Computed values

DFT (PBEsol) gives an atomically thin sheet of MoSeTe (remark: doubtful) a mean electron effective mass of 0.59 electron masses.

PBE+D3(BJ) gives a sheet of BiSbTe3 (R-3m) (1 layer) a mean electron effective mass of 0.10 electron masses.

DFT-LDA predicts that Mg₂TiGeO₆ (No. 146) has a mean electron effective mass of 1.33 electron masses.

rSCAN gives BaPbTi₂O₆ (No. 107) (remark: doubtful) a mean electron effective mass of 0.91 electron masses.

PBE+D3 predicts that InTe (No. 194) has a mean electron effective mass of 0.07 electron masses. In the lab, InTe (tetragonal, I4/mcm) shows an electron mass of 0.09 m_e.

BLYP predicts that MgZn₄SSe₄ (No. 160) has a mean electron effective mass of 0.13 electron masses.

r2SCAN meta-GGA predicts that NaAlSSe (No. 160) has a mean electron effective mass of 0.39 electron masses.

PBE+D3(BJ) predicts that an atomically thin sheet of Hf₂ZrTi₂S₁₀ (No. 5) (1 ML) (remark: doubtful) has a mean electron effective mass of 0.51 electron masses.

DFT (PBE) gives ScInN2 (P4/mmm) a mean electron effective mass of 0.12 electron masses.

PBEsol+U gives wurtzite-derived Zn₃WN₄ a mean electron effective mass of 0.87 electron masses.

PBE+D3(BJ) predicts that SnPtS₄ (No. 10) has a mean electron effective mass of 0.49 electron masses.

GLLB-SC predicts that an atomically thin sheet of 1T-HfSe₂ (3L) has a mean electron effective mass of 0.37 electron masses.

mBJ gives Sc₂Zn₂AlInO₈ (No. 8) a mean electron effective mass of 0.42 electron masses.

LDA (VWN) predicts that Mg₃ZnS₂O₂ (No. 65) has a mean electron effective mass of 0.36 electron masses.

r2SCAN meta-GGA predicts that Sc₂YInAl₂N₆ (No. 1) has a mean electron effective mass of 0.51 electron masses.

SCAN predicts that Ge₂N₂O (No. 36) has a mean electron effective mass of 0.31 electron masses.